Computed values

r2SCAN+U+rVV10 gives Cs2Ni5Mn2Al2O14 [P-1, No. 2] (remark: the magnetic order is undecided) a largest atomic moment of 1.66 μB, a magnetisation of 0.07 T and a lead of parallel spins over the best other order of -66 meV per magnetic atom.

r2SCAN+U gives Mo31SiO47N [P1, No. 1] a largest atomic moment of 1.73 μB, a magnetisation of 0.04 T and a lead of parallel spins over the best other order of -216 meV per magnetic atom.